LAK on r²SCAN geometries predicts that an O atom (bonded to 1 In and 2 Zn; 3.81 Å from the defect) at interstitial H (charge -1; as a hydroxyl; nearest metals Zn at 2.4 Å, Ga at 2.4 Å, Ga at 2.5 Å, In at 2.7 Å and Zn at 2.7 Å) in amorphous InGaZnO4 (cooled at 270 K/ps) (remark: such values missed their lab check; a learned potential made the glass; the structure isn't a minimum in HSE06; it may ionize in a larger cell; metals trap two of the electrons, and in HSE06 such forms are almost never as stable as charge +1; the sign means little, as η is near 1) has a ¹⁷O quadrupole coupling C_Q (eQV_zz/h) of -3.95 MHz.